Compound & System & Theory & Remark & Bader charge on Al [e] & Total Bader charge on the ligands [e] & Outward movement of the Al atom [Å] & Minimum Al-surface bond length [Å] & Number of unbroken bonds between the Al atom and the surface \\
\hline
surface-fluorinated α-Al$_2$O$_3$(0001), 10.2 F nm⁻² & top Al atom (originally bonded to 3 F and 3 O) carrying 2 dmae (the surface has 2 F fewer; dmae = 2-dimethylaminoethoxide), 1.37 nm² supercell with the surface rebuilt & r2SCAN+rVV10 & the surface has many rebuilt forms, and lower ones may exist & 2.61 & -1.63 & 0.01 & 1.80 & 4 \\